Simulation summary

Calculations on a free-standing 2D crystal of CrBr2Cl with PBE+rVV10L+U yield an electron affinity χ of 4.60 eV.